Q: What does r²SCAN+rVV10 give for the reaction Mo(PhEt)2 → C16H19Mo* + H* (by C-H scission; Mo(PhEt)2 = bis(ethylbenzene)molybdenum) at a full inhibitor layer of (dimethylamino)trimethylsilane (bound by SiMe3(NMe2) → SiC5H14N* + ½ H2; 2.0 per nm²) on clean Mo(110) (1.54 nm² supercell) (remark: not checked against measurements; a structure isn't fully relaxed)?
A: The energy of the adsorbed products relative to the separated reactants is -0.78 eV.

Q: What does optB88-vdW//r²SCAN+rVV10 give for the reaction Ru(tmm)(CO)3 → C7H5O3Ru* + H* (by C-H scission; Ru(tmm)(CO)3 = tricarbonyl(trimethylenemethane)ruthenium) at a full inhibitor layer of butylphosphonic acid (bound by BuPO3H2 → PC4H10O3* + ½ H2; 5.7 per nm²), less one molecule per cell, on clean Ru(0001) (1.57 nm² supercell) (remark: not checked against measurements; the reference layer relaxed to a lower form)?
A: The energy of the adsorbed products relative to the separated reactants is 1.00 eV.